First-principles data

crystal, symmetry, measured, functional, result
CoI2, I-43m, CoI2 (β): density = 5.45 g/cm³ (298 K), r2SCAN+U, density 3.47 g/cm³; E_compound − E_competing phases -287 meV per atom
YFeO3, R3c, "YFeO3 (perovskite, Pnma): density = 5.667 g/cm³ (from unit-cell volume)", r2SCAN+U, density 5.48 g/cm³
Cs3(OH)3·2H2O, Imm2, -, r2SCAN+rVV10, density 3.98 g/cm³; E_compound − E_competing phases 17 meV per atom; cohesive energy 3.55 eV/atom
MgCo4F10, C2, -, r2SCAN+U, density 4.38 g/cm³; E_compound − E_competing phases 27 meV per atom
Li2AgI3, P-3m1, -, optB86b-vdW, density 5.13 g/cm³; E_compound − E_competing phases 14 meV per atom
Cs3CuPb2Ge2, Pmmn, -, r2SCAN+rVV10, density 5.61 g/cm³; E_compound − E_competing phases 54 meV per atom; cohesive energy 2.84 eV/atom
K2Ag2TiS4, P4_2/mcm, -, r2SCAN, density 3.42 g/cm³; E_compound − E_competing phases -18 meV per atom; cohesive energy 3.80 eV/atom
CsBrF2, R-3m, -, r2SCAN+rVV10, density 4.62 g/cm³; E_compound − E_competing phases -46 meV per atom; cohesive energy 2.96 eV/atom